Simulation summary

Crystal, System, Method, Remark, D-field in the middle of the film [μC/cm²]
a shorted capacitor of tetragonal (P4mm) BaTiO3 (001) between RuO2-ended SrRuO3(001) electrodes, "17 cation planes thick, ending in BaO, cubic perovskite SrRuO3 strained to fit the film, abrupt single-domain model, with Ca in place of all the outermost cations at its top interface, polarized toward the top interface", r²SCAN+rVV10, not checked against measurements; sensitive to spin, 22.3